Simulation summary

Task: estimate the r²SCAN result for CrMoB2 (013) (space group #38).
Answer: surface energy 2.92 J m-2

Task: estimate the r²SCAN result for the (10-11) surface of ZnInON (space group P3m1) (remark: may be polar).
Answer: surface energy 1.54 J m-2

Q: What does r²SCAN give for the (11-21) surface of LaPt4Cu (space group P-6m2)?
A: The surface energy is 1.60 J m-2.

Q: What does r²SCAN+rVV10 give for Y2BC (40-3) (space group #12)?
A: The surface energy is 1.24 J m-2.